First-principles data

Task: estimate the LAK result for interstitial N in a stack of monoclinic HfO2(010) between W(110) electrodes with 5.6 more O per nm² (1.7 Å from the electrode's outer plane at interface 1, 9.4×10¹³ per cm²) (remark: one site in one model; the defect moves or rebonds away from this site).
Answer: number of Bader electrons that the electrode gains from the defect -1.37 and Bader charge of the N atom -1.62 e